Compound  Space group  Case  Functional  Ionization potential [eV]
ordered In0.5Al0.5N  Pna2_1  (010) surface plane, 10.0 Å thick layer  PBE  5.45
β-carborundum  -  (110) surface plane, 15.5 Å slab, dangling bonds saturated with H  PBE  5.06
InGaAlAs3  P3m1  (11-20) surface plane, 6.1 Å thick layer  LDA  5.31
monoclinic HfO2  P21/c  (010) surface, 5.2 Å film  PBE0@PBE  5.52
cubic ruthenium ditelluride  -  (001) surface plane, 6.4 Å thick layer  r²SCAN  4.95
beta-trisilicon tetranitride  -  (0001) surface plane, 5.8 Å thick layer  PBE+D3  5.96
rhombohedral BiAlO3  R3c  (11-20) surface, 10.7 Å film  r²SCAN  6.07
ordered In0.5Al0.5Sb  R3m  (11-20) surface plane, 4.5 Å thick layer  PBE  4.98